amorphous Ga-Zn-O with Ga:Zn = 1:5, O atom (bonded to 4 Zn; 2.58 Å from the defect) at interstitial H (charge -1; as H on metal; nearest metals Zn at 1.6 Å, Zn at 1.7 Å, Zn at 2.4 Å, Zn at 2.4 Å and Zn at 3.0 Å) by r2SCAN meta-GGA (remark: not checked against measurements; a learned potential made the glass; usually not the lowest form at this charge; without the cell's charged background, about 0.2 eV higher per unit of positive charge; with the core hole its sign may differ) -> O 1s XPS binding energy shift (initial-state approximation) referenced to the mean of all O sites in the defect-free film -0.10 eV, initial-state O 1s core-level binding energy shift relative to the same atom in the defect-free structure -0.06 eV
amorphous Ga-Zn-O with Ga:Zn = 1:1, O atom (bonded to 3 Ga and 1 Zn; 3.79 Å from the defect) at interstitial H (charge +1; as a hydroxyl; nearest metals Ga at 2.3 Å, Zn at 2.4 Å, Zn at 2.5 Å, Ga at 2.7 Å and Ga at 2.8 Å) by r2SCAN meta-GGA (remark: not checked against measurements; a learned potential made the glass; without the cell's charged background, about 0.2 eV higher per unit of positive charge; with the core hole its sign may differ) -> O 1s XPS binding energy shift (initial-state approximation) referenced to the mean of all O sites in the defect-free film 0.46 eV, initial-state O 1s core-level binding energy shift relative to the same atom in the defect-free structure 0.13 eV